Within SevenNet-l3i5 (machine-learned potential), La2YCl3 in C2/m (remark: doubtful: it includes the strain energy of another functional's geometry) is found to have an energy of mixing from YCl and LaCl in the R-3m structure of 36.56 meV/atom.